First-principles data

HSEsol predicts that CSb32Sn16Zn15 (P-4) has a volume of 30.6 Å³ per atom.